Simulation summary

F2 adsorbed on θ-TaN(0001), with a full layer of NH in the places of the next N (coverage 1.12 per nm², reacted: split into 2 × F (on Ta), 1 F-F bond opened) was studied in RPBE (remark: not checked against measurements; an idealized termination), where its ΔE_ads, reactive, from the gas phase (exothermic < 0) equals -6.61 eV.